Calculated properties

At the r2SCAN+rVV10 level, the band of the antisymmetric N-H stretch of weakly hydrogen-bonded NH2 bonded to Si (3 modes per cell) at the reacting site before the step N-H* + RuCp2 → N-Ru(C5H5)* + CpH on β-Si3N4(0001) (NH2: 6.0 nm⁻², NH: 6.0 nm⁻²) (cell covering 1.5 square nanometres) (remark: such values missed their lab check in r2SCAN+rVV10; rough for a hydrogen-bonded group) shows an anharmonic wavenumber (Morse estimate) of 3441 cm-1.
At the r2SCAN+rVV10 level, the band of the O-H stretch of weakly hydrogen-bonded OH bonded to Si (one mode per cell) at the reacting site before the step O-MoCl4* + N2H4 → O-MoCl3(NHNH2)* + HCl (earlier: MoCl5 binds at O-H and loses Cl as HCl) on α-cristobalite SiO2(101) with 4.9 single silanols per nm² (1.6 nm² cell) (remark: such values missed their lab check in r2SCAN+rVV10; rough for a hydrogen-bonded group) shows an anharmonic wavenumber (Morse estimate) of 3467 cm-1.
At the r2SCAN+rVV10 level, the band of the O-H stretch of hydrogen-bonded OH bonded to Al (one mode per cell) at the reacting site after the step O-H* + SiMe3(NMe2) → O-SiMe3* + HNMe2 on AlN(10-10) slab with a single H adsorbed on every top-layer N and a single OH on every top-layer Al (cell covering 0.9 square nanometres) (remark: the product may have lower forms; rough for a hydrogen-bonded group) shows an anharmonic wavenumber (Morse estimate) of 3489 cm-1.